[HSE06-D3(BJ)//r2SCAN+rVV10 with a CCSD(T) cluster correction] α-quartz SiO2(0001) slab at a geminal hydroxyl coverage of 9.7 OH/nm², etch step (*O)Si(OH)3 + HF(g) → *OH + SiF(OH)3(g) (HF breaking the last Si-O back bond; once the site has reacted with 1 H2O), 1.44 nm² cell (remark: not checked against measurements): pre-reaction adsorption energy (negative = favorable) = -0.25 eV, relative energy of the separated products (separated reactants = 0) = 0.42 eV, relative energy of the adsorbed product state (separated reactants = 0) = -0.74 eV, desorption energy of the gas-phase product = 1.17 eV
[r2SCAN+rVV10] Si(001)-(2×1):Cl, reaction GeH4(g) + Cl* → H* + GeH3Cl(g) (exchange with a surface group; the two bonds swap partners) at a surface Si atom, 2.36 nm² cell (remark: not checked against measurements): adsorption energy prior to reaction, negative for binding = -0.11 eV, reaction energy after desorption of the gaseous product, relative to the separated reactants = 0.25 eV, energy change from separated reactants to products still adsorbed on the surface = 0.26 eV, desorption energy of the gaseous product = -0.01 eV